crystal, space group, theory, shear modulus of elasticity [GPa], Young's modulus E [GPa]
Co3ZnSn2, P6/mmm, r²SCAN, 53, 138
PoTeO4, P21/c, r2SCAN+rVV10, 37, 93
Y4Ni11In20, C2/m, r²SCAN, 49, 125
Cd2 Na1 Te4 Tl1, I-42m, r2SCAN+rVV10, 8, 22
NiTa2O6 (nickel tantalate), P4_2/mnm, r²SCAN, 95, 247
BaCuInS3, Cmcm, r2SCAN+rVV10, 28, 73
As5 C6 Hf10, P-6m2, r²SCAN, 110, 274
In1 N3 Ti4, P6_3/mmc, r²SCAN, 144, 349
ordered Ta0.5Nb0.5, P4_2/mmc, r²SCAN, 50, 137
Al1 Ta1 Zn2, P4/mmm, r²SCAN, 95, 233
SrSeO3 (strontium selenite), P2_1/c, r2SCAN+rVV10, 27, 70
Ba2 O3 Tl2, R-3m, r2SCAN+rVV10, 19, 49